Computed values

Calculations on CaBi$_4$Ti$_4$O$_{15}$ (space group Cmc2$_1$, no. 36) with r²SCAN yield an electrons per atom (filled shells, O 2p) of 5.0 and a band centre from the valence band top (filled shells, O 2p) of -2.43 eV.
With r²SCAN, we obtain for BaPtIn3 (space group I4mm) an electrons per atom (filled shells, In 5p) of 2.2 and a band centre from the Fermi level (filled shells, In 5p) of -2.68 eV.
With r²SCAN, we obtain for AgPd$_5$Se$_8$ (space group F-43m, no. 216) an electrons per atom (filled shells, Ag 4d) of 9.7, a band centre from the Fermi level (filled shells, Ag 4d) of -4.46 eV, an electrons per atom (filled shells, Pd 4d) of 8.8, a band centre from the Fermi level (filled shells, Pd 4d) of -3.76 eV, an electrons per atom (filled shells, Se 4p) of 4.4 and a band centre from the Fermi level (filled shells, Se 4p) of -3.77 eV.
With r²SCAN, we obtain for Ni$_5$Ga$_2$Sn (space group I4/mmm, no. 139) an electrons per atom (filled shells, Ni 3d) of 8.9, a band centre from the Fermi level (filled shells, Ni 3d) of -1.98 eV, an electrons per atom (filled shells, Ga 4s) of 1.1, a band centre from the Fermi level (filled shells, Ga 4s) of -7.91 eV, an electrons per atom (filled shells, Ga 4p) of 2.5 and a band centre from the Fermi level (filled shells, Ga 4p) of -4.81 eV.
Calculations on AgGa3(BO3)4 (space group R32) with r²SCAN yield an electrons per atom (filled shells, B 2p) of 1.0, a band centre from the Fermi level (filled shells, B 2p) of -4.63 eV, an electrons per atom (filled shells, O 2p) of 4.9 and a band centre from the Fermi level (filled shells, O 2p) of -3.02 eV.
Calculations on Y$_2$Rh$_2$Zn (space group Immm, no. 71) with r²SCAN yield an electrons per atom (filled shells, Y 4d) of 2.0, a band centre from the Fermi level (filled shells, Y 4d) of -2.39 eV, an electrons per atom (filled shells, Rh 4d) of 8.5, a band centre from the Fermi level (filled shells, Rh 4d) of -2.39 eV, an electrons per atom (filled shells, Zn 3d) of 9.9 and a band centre from the Fermi level (filled shells, Zn 3d) of -7.21 eV.
Calculations on Eu$_2$Zn$_2$As$_3$ (space group C2/m, no. 12) with r²SCAN yield an electrons per atom (filled shells, Eu 5d) of 1.7, an electrons per atom (filled shells, Eu 4f) of 6.9, a band centre from the Fermi level (filled shells, Eu 4f) of -0.41 eV, an electrons per atom (filled shells, Zn 3d) of 10, a band centre from the Fermi level (filled shells, Zn 3d) of -8.04 eV and an electrons per atom (filled shells, As 4s) of 1.6.
Calculations on Y$_8$Si$_3$Te$_4$Se (space group R-3m, no. 166) with r²SCAN+rVV10 yield an electrons per atom (filled shells, Y 4d) of 2.0, a band centre from the Fermi level (filled shells, Y 4d) of -3.01 eV, an electrons per atom (filled shells, Si 3p) of 3.3, a band centre from the Fermi level (filled shells, Si 3p) of -1.87 eV, an electrons per atom (filled shells, Te 5s) of 1.6 and a band centre from the Fermi level (filled shells, Te 5s) of -12.27 eV.
With r²SCAN, we obtain for ScCrPt$_4$Ga$_2$ (space group P4/mmm, no. 123) an electrons per atom (filled shells, Ga 4s) of 1.2, a band centre from the Fermi level (filled shells, Ga 4s) of -7.64 eV, an electrons per atom (filled shells, Ga 4p) of 2.4 and a band centre from the Fermi level (filled shells, Ga 4p) of -4.39 eV.
Calculations on HfRhIrSn (space group I-4m2, no. 119) with r²SCAN yield an electrons per atom (filled shells, Sn 5s) of 1.2, a band centre from the Fermi level (filled shells, Sn 5s) of -9.30 eV, an electrons per atom (filled shells, Sn 5p) of 2.8 and a band centre from the Fermi level (filled shells, Sn 5p) of -4.72 eV.
With r²SCAN, we obtain for Ta$_2$AlB (space group P6$_3$/mmc, no. 194) an electrons per atom (filled shells, Ta 5d) of 3.9, a band centre from the Fermi level (filled shells, Ta 5d) of -2.68 eV, an electrons per atom (filled shells, Al 3p) of 2.2, a band centre from the Fermi level (filled shells, Al 3p) of -2.88 eV, an electrons per atom (filled shells, B 2p) of 2.5 and a band centre from the Fermi level (filled shells, B 2p) of -3.25 eV.
Calculations on Bi$_2$TaO$_5$F (space group Pca2$_1$, no. 29) with r²SCAN yield an electrons per atom (filled shells, Bi 6s) of 1.8, a band centre from the valence band top (filled shells, Bi 6s) of -8.45 eV, an electrons per atom (filled shells, Bi 6p) of 1.3, a band centre from the valence band top (filled shells, Bi 6p) of -3.84 eV, an electrons per atom (filled shells, Ta 5d) of 2.3 and a band centre from the valence band top (filled shells, Ta 5d) of -3.89 eV.
Calculations on La$_8$Au$_2$In (space group C2/m, no. 12) with r²SCAN yield an electrons per atom (filled shells, In 5s) of 1.2, a band centre from the Fermi level (filled shells, In 5s) of -5.22 eV, an electrons per atom (filled shells, In 5p) of 2.2 and a band centre from the Fermi level (filled shells, In 5p) of -1.29 eV.
With r²SCAN, we obtain for Nb$_6$MoPt (space group Pm-3, no. 200) an electrons per atom (filled shells, Nb 4d) of 4.2, a band centre from the Fermi level (filled shells, Nb 4d) of -2.01 eV, an electrons per atom (filled shells, Mo 4d) of 5.2, a band centre from the Fermi level (filled shells, Mo 4d) of -1.93 eV, an electrons per atom (filled shells, Pt 5d) of 8.7 and a band centre from the Fermi level (filled shells, Pt 5d) of -4.26 eV.
With r²SCAN, we obtain for Y$_6$Ge$_2$SbS$_3$ (space group C2/m, no. 12) an electrons per atom (filled shells, Y 4d) of 2.0, an electrons per atom (filled shells, Ge 4s) of 1.3, a band centre from the Fermi level (filled shells, Ge 4s) of -8.17 eV, an electrons per atom (filled shells, Ge 4p) of 3.3, a band centre from the Fermi level (filled shells, Ge 4p) of -1.72 eV and an electrons per atom (filled shells, Sb 5s) of 1.5.
Calculations on Ba$_2$Pd$_3$PtSb$_4$ (space group P-4m2, no. 115) with r²SCAN yield an electrons per atom (filled shells, Ba 5p) of 6.0, a band centre from the Fermi level (filled shells, Ba 5p) of -13.50 eV, an electrons per atom (filled shells, Pd 4d) of 9.4, a band centre from the Fermi level (filled shells, Pd 4d) of -3.19 eV, an electrons per atom (filled shells, Pt 5d) of 9.2 and a band centre from the Fermi level (filled shells, Pt 5d) of -3.17 eV.
With r²SCAN+rVV10, we obtain for BaSr$_2$SnS$_4$ (space group Imma, no. 74) an electrons per atom (filled shells, Ba 5p) of 6.0, a band centre from the valence band top (filled shells, Ba 5p) of -12.02 eV, an electrons per atom (filled shells, Sn 5s) of 1.9, a band centre from the valence band top (filled shells, Sn 5s) of -5.10 eV, an electrons per atom (filled shells, Sn 5p) of 1.6 and an electrons per atom (filled shells, S 3p) of 5.3.
Calculations on CoNi$_6$Cu$_2$ (space group P-6m2, no. 187) with r²SCAN yield an electrons per atom (filled shells, Co 3d) of 7.7, a band centre from the Fermi level (filled shells, Co 3d) of -3.11 eV, an electrons per atom (filled shells, Ni 3d) of 8.8, a band centre from the Fermi level (filled shells, Ni 3d) of -2.14 eV, an electrons per atom (filled shells, Cu 3d) of 9.8 and a band centre from the Fermi level (filled shells, Cu 3d) of -3.03 eV.
Calculations on C$_6$H$_4$N$_2$O$_2$S (space group P2$_1$/c, no. 14) with r²SCAN+rVV10 yield an electrons per atom (filled shells, C 2p) of 2.4, a band centre from the valence band top (filled shells, C 2p) of -5.56 eV, an electrons per atom (filled shells, H 1s) of 0.6, a band centre from the valence band top (filled shells, H 1s) of -7.17 eV, an electrons per atom (filled shells, O 2p) of 4.0 and a band centre from the valence band top (filled shells, O 2p) of -6.15 eV.
With r²SCAN, we obtain for VNiRuRh (space group Pmmm, no. 47) an electrons per atom (filled shells, Rh 4d) of 8.2 and a band centre from the Fermi level (filled shells, Rh 4d) of -3.44 eV.
Calculations on AgS$_2$IO$_8$ (space group C2/m, no. 12) with r²SCAN+rVV10 yield an electrons per atom (filled shells, Ag 4d) of 9.9, a band centre from the valence band top (filled shells, Ag 4d) of -1.08 eV, an electrons per atom (filled shells, S 3p) of 1.2, a band centre from the valence band top (filled shells, S 3p) of -7.36 eV, an electrons per atom (filled shells, I 5p) of 3.3 and a band centre from the valence band top (filled shells, I 5p) of -4.09 eV.
With r²SCAN, we obtain for TiNi5Ge (space group P4/mmm) an electrons per atom (filled shells, Ti 3d) of 2.9, a band centre from the Fermi level (filled shells, Ti 3d) of -3.10 eV, an electrons per atom (filled shells, Ni 3d) of 8.9, a band centre from the Fermi level (filled shells, Ni 3d) of -2.49 eV, an electrons per atom (filled shells, Ge 4s) of 1.5 and a band centre from the Fermi level (filled shells, Ge 4s) of -10.08 eV.
With r²SCAN+rVV10, we obtain for La5P4F (space group I4) an electrons per atom (filled shells, La 5d) of 2.0, a band centre from the Fermi level (filled shells, La 5d) of -2.93 eV, an electrons per atom (filled shells, La 4f) of 0.2, a band centre from the Fermi level (filled shells, La 4f) of -2.17 eV, an electrons per atom (filled shells, P 3p) of 3.8 and a band centre from the Fermi level (filled shells, P 3p) of -2.58 eV.
With r²SCAN, we obtain for YSc$_3$Cu$_4$ (space group P4/mmm, no. 123) an electrons per atom (filled shells, Y 4d) of 2.5, a band centre from the Fermi level (filled shells, Y 4d) of -2.09 eV, an electrons per atom (filled shells, Sc 3d) of 1.9, a band centre from the Fermi level (filled shells, Sc 3d) of -1.83 eV, an electrons per atom (filled shells, Cu 3d) of 9.7 and a band centre from the Fermi level (filled shells, Cu 3d) of -3.30 eV.
With r²SCAN, we obtain for BaCaAl4O8 (space group Imm2) an electrons per atom (filled shells, Ba 5p) of 5.9, a band centre from the valence band top (filled shells, Ba 5p) of -10.19 eV, an electrons per atom (filled shells, Al 3p) of 0.7, a band centre from the valence band top (filled shells, Al 3p) of -2.85 eV, an electrons per atom (filled shells, O 2p) of 5.3 and a band centre from the valence band top (filled shells, O 2p) of -1.75 eV.
Calculations on Na$_3$Tl$_3$PuI$_8$ (space group R-3m, no. 166) with r²SCAN+U yield an electrons per atom (filled shells, Tl 6s) of 2.0, a band centre from the valence band top (filled shells, Tl 6s) of -6.65 eV, an electrons per atom (filled shells, Tl 6p) of 0.9, an electrons per atom (filled shells, Pu 6d) of 1.4, an electrons per atom (filled shells, Pu 5f) of 6.0 and a band centre from the valence band top (filled shells, Pu 5f) of -0.33 eV.
With r²SCAN, we obtain for Sr2Rh2Zn3 (space group C2/m) an electrons per atom (filled shells, Rh 4d) of 9.0, a band centre from the Fermi level (filled shells, Rh 4d) of -2.00 eV, an electrons per atom (filled shells, Zn 3d) of 10 and a band centre from the Fermi level (filled shells, Zn 3d) of -7.23 eV.
With r²SCAN, we obtain for Nd2MgCu2 (space group P4/mbm) an electrons per atom (filled shells, Nd 5d) of 2.6, a band centre from the Fermi level (filled shells, Nd 5d) of -1.77 eV, an electrons per atom (filled shells, Cu 3d) of 9.7 and a band centre from the Fermi level (filled shells, Cu 3d) of -3.29 eV.
Calculations on MgNbOsAl (space group F-43m, no. 216) with r²SCAN yield an electrons per atom (filled shells, Nb 4d) of 4.6, a band centre from the valence band top (filled shells, Nb 4d) of -2.36 eV, an electrons per atom (filled shells, Os 5d) of 7.2, a band centre from the valence band top (filled shells, Os 5d) of -2.55 eV, an electrons per atom (filled shells, Al 3p) of 2.7 and a band centre from the valence band top (filled shells, Al 3p) of -3.12 eV.
With r²SCAN, we obtain for La$_2$Mg$_{15}$Ag$_2$ (space group R-3m, no. 166) an electrons per atom (filled shells, La 5d) of 3.0, a band centre from the Fermi level (filled shells, La 5d) of -1.18 eV, an electrons per atom (filled shells, La 4f) of 0.1, a band centre from the Fermi level (filled shells, La 4f) of -0.85 eV, an electrons per atom (filled shells, Ag 4d) of 9.9 and a band centre from the Fermi level (filled shells, Ag 4d) of -4.69 eV.
Calculations on MgInMoO$_4$ (space group Imma, no. 74) with r²SCAN+U yield an electrons per atom (filled shells, In 5s) of 0.5, a band centre from the valence band top (filled shells, In 5s) of -5.76 eV, an electrons per atom (filled shells, In 5p) of 0.7, a band centre from the valence band top (filled shells, In 5p) of -4.40 eV, an electrons per atom (filled shells, Mo 4d) of 4.1 and a band centre from the valence band top (filled shells, Mo 4d) of -2.42 eV.
With r²SCAN, we obtain for MnPt$_3$ (space group I4/mmm, no. 139) an electrons per atom (filled shells, Mn 3d) of 5.5, a band centre from the Fermi level (filled shells, Mn 3d) of -3.06 eV, an electrons per atom (filled shells, Pt 5d) of 9.0 and a band centre from the Fermi level (filled shells, Pt 5d) of -3.43 eV.